Simulation summary

Within DFT-PBEsol, the (110) surface of W3Cr (Fm-3m) (4.4 Å film) is found to have a vacuum work function of 4.68 eV.
Within DFT-r2SCAN, the tetragonal LaPtPdAl2 (100) surface (P4/nmm) (8.7 Å film) is found to have a vacuum work function of 3.88 eV.
the orthorhombic Ca2LaIr (100) surface (Pnma) (3.8 Å film) was studied in DFT-PBEsol, where its vacuum work function equals 2.67 eV.
Within DFT-HSE06, the monoclinic La2PdZn (100) surface (P21/m) (11.1 Å film) is found to have a vacuum work function of 2.69 eV.
Within DFT-PBEsol, the orthorhombic NbCoP (010) surface (Pnma) (7.1 Å film) is found to have a vacuum work function of 4.43 eV.
the tetragonal Ti2TaFe (110) surface (P4/mmm) (12.6 Å film) was studied in DFT-r2SCAN, where its vacuum work function equals 4.30 eV.
Within DFT-PBEsol, the (100) surface of ZrCoGe (Pnma) (13.0 Å film) is found to have a vacuum work function of 4.69 eV.
Within DFT-PBEsol, a (001) film of AgFeO2 (about 10 Å thick (on the ordered crystal's own axes), with Na for the outermost Ag) is found to have a vacuum work function of 3.09 eV.